orthorhombic Pd1 Pt1 Si2 [Pmc2₁], (010) surface plane, film thickness 12.1 Å; DFT (PBEsol); electron work function 4.9 eV
orthorhombic Al1 Si3 Ti2 [Amm2], (010) surface plane, film thickness 5.4 Å; DFT (PBEsol); electron work function 4.4 eV
trigonal Mo1 Se3 Y1 [P3m1], sheet, 1 monolayer; PBE+rVV10L (remark: doubtful); electron work function 5.9 eV
chromium silicon telluride (CrSiTe₃), neutral Si antisite on the Cr site (Si_Cr) in a sheet, 30-atom simulation cell; LDA+U; electron work function 4.8 eV
Hf1 S2 Se2 Sn1, Cl incorporated on the S sublattice (Cl_S) in a sheet, with 8.33% chlorine; DFT (PBEsol) (remark: doubtful); electron work function 5.7 eV
IrCoSi2 [P21], (001) surface, 18.5 Å film; DFT-LDA; electron work function 4.8 eV
hexagonal rubidium graphite (RbC₈) [P6/mmm], (10-10) surface plane, film thickness 17.2 Å; DFT (PBE); electron work function 2.8 eV
TiNbC2 [R-3m], (10-10) surface, 4.5 Å film; r2SCAN meta-GGA; electron work function 4.2 eV
1T-TiSe2 [P-3m1], sheet, 1 layer; DFT-LDA; electron work function 5.6 eV
β-tungsten monoboride, (001) surface plane, film thickness 7.8 Å; DFT (PBE); electron work function 4.6 eV
tetragonal Co1 Ga3 [P4₂/mnm], (100) surface plane, film thickness 12.5 Å; DFT-LDA; electron work function 4.5 eV
monoclinic As4 Hf1 Mo1 [Cm], (010) surface plane, film thickness 6.7 Å; optB88-vdW; electron work function 4.7 eV
tetragonal Ge2 Hf3 [P4/mbm], (100) surface plane, film thickness 10.6 Å; DFT (PBEsol); electron work function 3.9 eV
rhombohedral C1 N1 Nb2 [R-3m], (11-20) surface plane, film thickness 9.5 Å; DFT (PBE); electron work function 3.7 eV
rhombohedral Bi2 Mg1 Ni2 Ti1 [R3m], (11-20) surface plane, film thickness 6.4 Å; PW91; electron work function 4.2 eV
RuNiAl2 [P4/mmm], (110) surface, 12.6 Å film; DFT (PBEsol); electron work function 4.9 eV
alpha-MoSi2 [I4/mmm], (001) surface, 3.9 Å film; DFT (PBE); electron work function 4.4 eV [experiment: MoSi2 (I4/mmm): work function = 4.73 eV]
tetragonal ordered Sc₀.₅In₀.₅N [P4/mmm], (110) surface plane, film thickness 6.8 Å; DFT (PBE); electron work function 3.6 eV
PaC2, (001) film, about 9 Å thick, with Si for the outermost C; DFT (PBEsol); electron work function 5.0 eV
ε-dititanium nitride, (001) surface plane, film thickness 7.5 Å; DFT-LDA; electron work function 3.2 eV
rhombohedral ordered Zr₀.₅Ti₀.₅C [R-3m], (11-20) surface plane, film thickness 9.6 Å; r2SCAN meta-GGA; electron work function 3.4 eV
TiWGe2Si2 [F222], (110) surface, 8.2 Å film; optB86b-vdW; electron work function 4.4 eV
Ti2CN [R-3m], (10-10) surface, 5.2 Å film; DFT (PBE); electron work function 3.8 eV
monoclinic Co5 Fe1 [P2/m], (001) surface plane, film thickness 12.0 Å; DFT (PBEsol); electron work function 5.2 eV